DFT results

Ge5C3 (P-43m); PET-OMat-S (machine-learned potential); calculated Vickers hardness (empirical relation): 13.42 GPa; longitudinal sound speed in the polycrystalline material: 6.578 km/s; shear sound speed (polycrystalline): 3.974 km/s; Debye temperature from elastic wave velocities: 533.7 K